| crystal | symmetry | functional | remark | result |
|---|---|---|---|---|
| chalcopyrite AgTlSe2 | I-42d | PBEsol | - | shear modulus (VRH average) 12.85 GPa; E_VRH 35.49 GPa; C11 58.58 GPa; C12 45.18 GPa; C13 44.99 GPa; C33 59.65 GPa |
| C2V2Zr | R-3m | SevenNet-0 (machine-learned potential) | - | shear modulus (VRH average) 89.56 GPa; E_VRH 231.8 GPa; C11 299.4 GPa; C12 112.4 GPa; C13 139.7 GPa; C33 311.7 GPa |
| Li2Ba2SbBi | P-6m2 | SevenNet-l3i5 (machine-learned potential) | - | shear modulus (VRH average) 13.29 GPa; E_VRH 35.06 GPa; C11 52.53 GPa; C12 21.87 GPa; C13 26.58 GPa; C33 38.03 GPa |
| CN2Nb4Si | Pmm2 | PBEsol | - | shear modulus (VRH average) 106.2 GPa; E_VRH 279.2 GPa; νH 0.315; speed of sound (longitudinal, polycrystalline) 7.271 km/s; aggregate shear-wave velocity VS 3.781 km/s; θD from elastic constants 545.9 K |
| AlCGaY2 | P4/mmm | PET-OMat-S (machine-learned potential) | - | shear modulus (VRH average) 66.56 GPa; E_VRH 159.3 GPa; C11 184.6 GPa; C12 26.41 GPa; C13 39.83 GPa; C33 210.1 GPa |
| Au2Hf3Nb2Ta | I4mm | PET-OMat-S (machine-learned potential) | - | shear modulus (VRH average) 43.96 GPa; E_VRH 119.4 GPa; maximum zone-centre phonon frequency ω_max of the modelled cell 191.5 cm⁻¹; ΔE_mix vs. P4/mmm Ta2NbAu and P4/mmm Hf2NbAu -9.169 meV atom⁻¹; νH 0.358; speed of sound (longitudinal, polycrystalline) 3.777 km/s |
| Sc2Te3 | P21/m | SevenNet-0 (machine-learned potential) | - | shear modulus (VRH average) 12.09 GPa; E_VRH 29.49 GPa; νH 0.220; speed of sound (longitudinal, polycrystalline) 2.565 km/s; aggregate shear-wave velocity VS 1.537 km/s; θD from elastic constants 161.7 K |
| Ta2VC2Si | I4mm | MACE-MPA-0 (machine-learned potential) | - | shear modulus (VRH average) 85.97 GPa; E_VRH 227.6 GPa; C11 372.4 GPa; C12 180.4 GPa; C13 133.2 GPa; C33 313.9 GPa |
| BaSb | P-6m2 | r2SCAN | - | shear modulus (VRH average) 15.54 GPa; E_VRH 39.56 GPa; C11 53.12 GPa; C12 29.06 GPa; C13 11.96 GPa |
| CoCuMn3Zr | R3m | SevenNet-l3i5 (machine-learned potential) | - | shear modulus (VRH average) 41.61 GPa; E_VRH 114.1 GPa; maximum zone-centre phonon frequency ω_max of the modelled cell 321.5 cm⁻¹; ΔE_mix vs. F-43m ZrCo4Cu and F-43m ZrMn4Cu 13.74 meV atom⁻¹; νH 0.371; speed of sound (longitudinal, polycrystalline) 4.986 km/s |
| Ac2Ba2BrIO4 | Amm2 | BEEF-vdW | - | shear modulus (VRH average) 13.26 GPa; E_VRH 34.61 GPa; maximum zone-centre phonon frequency ω_max of the modelled cell 521.4 cm⁻¹; ΔE_mix vs. I4mm BaAcO2I and I4mm BaAcO2Br 2.579 meV atom⁻¹; νH 0.304; speed of sound (longitudinal, polycrystalline) 2.802 km/s |
| Cd2HgS6Zn3 | P3m1 | PET-OMat-S (machine-learned potential) | - | shear modulus (VRH average) 23.05 GPa; E_VRH 61.09 GPa; C11 86.79 GPa; C12 43.92 GPa; C13 38.23 GPa; C33 111.5 GPa |
| NaRbSe | P4/nmm | PET-OMat-S (machine-learned potential) | - | shear modulus (VRH average) 10.30 GPa; E_VRH 26.04 GPa; C11 34.95 GPa; C12 6.67 GPa; C13 13.44 GPa; C33 28.53 GPa |
| CdSrZn | P4/nmm | PET-OMat-S (machine-learned potential) | doubtful: it relaxed to a cell whose proportions differ from the given one's by over 8% | shear modulus (VRH average) 13.45 GPa; E_VRH 35.23 GPa; C11 41.08 GPa; C12 28.40 GPa; C13 22.33 GPa; C33 49.79 GPa |
| O6Sc2SrZr | P-3m1 | PBEsol | - | shear modulus (VRH average) 51.30 GPa; E_VRH 138.2 GPa; C11 209.2 GPa; C12 110.4 GPa; C13 116.4 GPa |
| KMg2Cd2As3 | R-3m | PBEsol | - | shear modulus (VRH average) 24.38 GPa; E_VRH 60.26 GPa; C11 89.69 GPa; C12 33.34 GPa; C13 14.89 GPa; C33 53.65 GPa |
| LiSr2NS | P4/mmm | PBEsol | - | shear modulus (VRH average) 40.38 GPa; E_VRH 98.09 GPa; C11 141.9 GPa; C12 31.77 GPa; C13 16.01 GPa |
| Cl6In2LaNa | R3 | PET-MAD-S 1.6 (machine-learned potential) | - | shear modulus (VRH average) 6.44 GPa; E_VRH 16.84 GPa; C11 25.12 GPa; C12 14.42 GPa; C13 9.31 GPa; C33 18.21 GPa |
| LaSr2Ca3 | P4/mmm | PET-MAD-S 1.6 (machine-learned potential) | - | shear modulus (VRH average) 6.82 GPa; E_VRH 17.63 GPa; C11 28.99 GPa; C12 1.51 GPa; C13 13.71 GPa; C33 14.01 GPa |
| CsSeTeY | R3m | PET-MAD-S 1.6 (machine-learned potential) | - | shear modulus (VRH average) 19.68 GPa; E_VRH 49.00 GPa; C11 57.77 GPa; C12 18.12 GPa; C13 19.29 GPa; C33 59.56 GPa |
| BaCdGa3 | I-4m2 | PET-MAD-S 1.6 (machine-learned potential) | - | shear modulus (VRH average) 31.42 GPa; E_VRH 76.79 GPa; C11 80.53 GPa; C12 23.77 GPa; C13 32.13 GPa; C33 77.63 GPa |
| ordered In0.2Al0.8P | Imm2 | MACE-MPA-0 (machine-learned potential) | - | shear modulus (VRH average) 41.98 GPa; E_VRH 109.2 GPa; νH 0.301; empirical Vickers hardness estimate 6.340 GPa; speed of sound (longitudinal, polycrystalline) 7.155 km/s; aggregate shear-wave velocity VS 3.819 km/s |
| CdLi2Se2SiTe2 | Fmm2 | PET-MAD-S 1.6+D3(BJ) (machine-learned potential) | - | shear modulus (VRH average) 14.87 GPa; E_VRH 38.96 GPa; νH 0.310; speed of sound (longitudinal, polycrystalline) 3.474 km/s; aggregate shear-wave velocity VS 1.823 km/s; θD from elastic constants 204.1 K |
| Al5CoSc | P4/mmm | MACE-MPA-0 (machine-learned potential) | - | shear modulus (VRH average) 72.28 GPa; E_VRH 178.5 GPa; C11 202.9 GPa; C12 57.69 GPa; C13 73.30 GPa; C33 195.3 GPa |
| Ti2Zn5Ir | I4/mmm | PET-OMAD-S (machine-learned potential) | - | shear modulus (VRH average) 43.20 GPa; E_VRH 117.2 GPa; maximum zone-centre phonon frequency ω_max of the modelled cell 292.2 cm⁻¹; νH 0.357; speed of sound (longitudinal, polycrystalline) 4.641 km/s; aggregate shear-wave velocity VS 2.191 km/s |
| Hg2Zn2S3Se | R3m | PBEsol | - | shear modulus (VRH average) 21.49 GPa; E_VRH 58.01 GPa; C11 94.63 GPa; C12 46.55 GPa; C13 45.70 GPa |
| ScInAl2N4 | P2/m | MACE-MPA-0+D3(BJ) (machine-learned potential) | - | shear modulus (VRH average) 139.7 GPa; E_VRH 347.3 GPa; νH 0.243; speed of sound (longitudinal, polycrystalline) 8.615 km/s; aggregate shear-wave velocity VS 5.021 km/s; θD from elastic constants 767.0 K |
| C2PSiW4 | P-6m2 | PET-OMAD-S (machine-learned potential) | - | shear modulus (VRH average) 81.65 GPa; E_VRH 219.3 GPa; C11 293.4 GPa; C12 150.1 GPa; C13 246.8 GPa; C33 368.7 GPa |
| Si2TiW | P21/m | PET-OMat-S (machine-learned potential) | - | shear modulus (VRH average) 89.48 GPa; E_VRH 231.2 GPa; νH 0.292; speed of sound (longitudinal, polycrystalline) 6.079 km/s; aggregate shear-wave velocity VS 3.297 km/s; θD from elastic constants 448.9 K |
| ordered InP0.75As0.25 | P3m1 | PBEsol | - | shear modulus (VRH average) 30.09 GPa; E_VRH 77.94 GPa; C11 107.2 GPa; C12 46.86 GPa; C13 34.80 GPa |
| GeKMg3P4Rb | P2 | PET-MAD-S 1.6 (machine-learned potential) | - | shear modulus (VRH average) 16.28 GPa; E_VRH 40.39 GPa; maximum zone-centre phonon frequency ω_max of the modelled cell 378.0 cm⁻¹; ΔE_mix vs. C222 Rb2Mg3GeP4 and C222 K2Mg3GeP4 0.537 meV atom⁻¹; νH 0.240; speed of sound (longitudinal, polycrystalline) 4.292 km/s |
| COTi8 | Fm-3m | MACE-MPA-0 (machine-learned potential) | - | shear modulus (VRH average) 62.97 GPa; E_VRH 165.4 GPa; maximum zone-centre phonon frequency ω_max of the modelled cell 553.0 cm⁻¹; ΔE_mix vs. Pm-3m Ti4O and Pm-3m Ti4C -11.54 meV atom⁻¹; νH 0.313; speed of sound (longitudinal, polycrystalline) 7.005 km/s |